Computed values

compound; functional; remark; energy of the configuration with broken surface bonds relative to the lowest-energy intact one [eV]
Cu_6 on fully CH₃-terminated Si(111) (one CH₃ on each top Si atom); r2SCAN+rVV10; "this method missed its lab check; reactions weren't searched for, so a lower one may exist"; -4.47
supported cluster of 6 tantalum atoms on bare β-Si₃N₄(0001); r2SCAN+rVV10; "the surface is metastable, as it has a lower form; this method missed its lab check; reactions weren't searched for, so a lower one may exist"; -1.92